Q: What does HSEsol give for LaC$_{8}$ (P6/mmm)?
A: The density of states within about 0.2 eV of the Fermi level is 0.151 states/eV per atom.

Task: estimate the SevenNet-0 (machine-learned potential) result for a neutral In-on-Sb antisite (site 3 of 3) in In3Al2Sb5 (Cm) (30-atom cell, from the pure elements).
Answer: formation energy 1.03 eV